Simulation summary

compound  space group  case  experimental value  theory  remark  result
rhombohedral K2InBiI6  R3  -  -  HSE06  -  calculated electronic band gap 1.88 eV
tetragonal Pd4Zn2InSn  P4/mmm  -  -  r2SCAN  -  unit-cell edge length a 4.490 Å; lattice parameter c 6.284 Å; mass density 10.35 g/cm^3; mean nearest-neighbour distance 2.735 Å
triclinic Sn2Pb3GeTe6  P1  -  -  GW (G0W0 from PBEsol)  -  calculated electronic band gap 0.50 eV
ZrAgGa  Amm2  -  -  r2SCAN+SOC  -  calculated electronic band gap 0.00 eV
triclinic TiTeSe2S2  P-1  -  -  r2SCAN+D3(BJ)  -  mass density 4.675 g/cm^3; mean nearest-neighbour distance 2.525 Å; unit-cell edge length a 6.961 Å; lattice constant b 7.064 Å; lattice parameter c 7.306 Å; mean distance d_avg of the 6 nearest atoms from the Ti site 2.522 Å
trigonal TiZrTaSe6  P3m1  -  -  rVV10  -  electronic DOS in a window of about ±0.2 eV centered on the Fermi energy 0.424 states/eV per atom; GH 24.18 GPa; VRH Young's modulus 59.98 GPa; elastic stiffness c11 108.6 GPa; elastic stiffness c12 25.53 GPa; elastic stiffness c13 14.44 GPa
SrPt3Ga2  P6/mmm  -  -  PBEsol  -  electronic DOS in a window of about ±0.2 eV centered on the Fermi energy 0.254 states/eV per atom
monoclinic hafnium trisulfide  P2_1/m  -1.5% [010] uniaxial strain  -  rev-vdW-DF2  -  strain energy per atom 2.274 meV atom⁻¹; stress along the uniaxial loading direction (positive for tension) -2.318 GPa
γ-TiAl  P4/mmm  -2% uniaxial strain along [001]  unstrained TiAl (phase not stated): band gap = 0 eV (metallic, no gap)  LDA  -  calculated electronic band gap 0.00 eV
trigonal CsZnBiBr6  P312  -  -  LDA  -  calculated electronic band gap 3.31 eV
Ba4PIBr4  Cm  -  -  LDA  doubtful: it includes the strain energy of another functional's geometry  heat of formation -2.22 eV/atom
Ni2CuAl  Pmmm  -  -  MS-B86bl  -  electronic DOS in a window of about ±0.2 eV centered on the Fermi energy 0.335 states/eV per atom; average Fermi velocity 5.507 10⁵ m/s
tetragonal YCuAl5  P4/mmm  -  -  r2SCAN  -  phonon contribution to the basal-plane electrical resistivity at 300 K 10.58 uOhm cm; ρph(300 K) along c 20.43 uOhm cm; dimensionless electron–phonon coupling λel-ph 0.292; electron MFP at 300 K 13.14 nm
orthorhombic HfZrBi2S2  Imm2  -  -  r2SCAN  -  volume 23.7 Å³/atom
hexagonal Y3NiCu2Al3  P-62m  -  -  r2SCAN+rVV10  -  volume 18.6 Å³/atom
tetragonal LiLa2CuO2S2  P-4m2  (100) in-plane biaxial strain of +0.8%  -  SevenNet-0 (machine-learned potential)  -  volume 17.5 Å³/atom
orthorhombic Ti2Si3C5  Imm2  -  -  PBEsol  without LO-TO splitting  highest phonon wavenumber at q = 0 (without LO–TO splitting) 810 cm^-1
trigonal InGa5Bi6  P3m1  under 8 GPa pressure  -  r2SCAN+rVV10  -  volume 28.5 Å³/atom
rhombohedral Ba2CuAg  R3m  -  -  PET-OMat-S (machine-learned potential)  -  frequency of the lowest Γ-point optical mode (negative values denote imaginary frequencies) 50.58 cm^-1
trigonal InAl2N3  P-3m1  +1.6% [11-20] uniaxial strain  -  SG4  -  strain energy per atom 2.782 meV atom⁻¹; stress along the uniaxial loading direction (positive for tension) 5.833 GPa
trigonal BaLaNi2P2  P-3m1  using the BaLaNi2As2 cell parameters  -  HSE06  -  frequency of the lowest Γ-point optical mode (negative values denote imaginary frequencies) 64.40 cm^-1
tetragonal KSr2AsO  P4/mmm  -  -  r2SCAN+rVV10  -  average electron effective mass 0.20 mₑ
cubic NaLaRuH6  F-43m  -  -  PET-OMAD-S (machine-learned potential)  -  volume 10.6 Å³/atom
tetragonal SrAuIn2Ge  I4mm  -  -  r2SCAN  -  heat of formation -0.56 eV/atom
monoclinic Na2ZnSnSeS3  Cm  -  -  r2SCAN  -  mean S–neighbor distance (4 nearest neighbors) 2.559 Å; mean Se–neighbor distance (4 nearest neighbors) 2.660 Å
monoclinic Sn3PbGe2Si2  C2  -  -  PET-OMAD-S (machine-learned potential)  -  volume 28.1 Å³/atom
In3Ga2P4Sb  Cm  -  -  GW (G0W0 from r2SCAN)  -  calculated electronic band gap 1.27 eV
tetragonal WPt2Cu  P4/mmm  -  -  LAK  -  volume 14.9 Å³/atom
Cd5S3SeTe  Imm2  -  -  HSE06  -  heat of formation -0.72 eV/atom
Na2AsF5  I4mm  -  -  LDA  without LO-TO splitting  highest phonon wavenumber at q = 0 (without LO–TO splitting) 655 cm^-1
monoclinic Sn5SSeTe3  Cm  using the Ge5SSeTe3 cell parameters  -  PET-MAD-S 1.6 (machine-learned potential)  without LO-TO splitting  highest phonon wavenumber at q = 0 (without LO–TO splitting) 215 cm^-1
tetragonal Ti2Ir  I4/mcm  -  -  PBEsol  -  heat of formation -0.55 eV/atom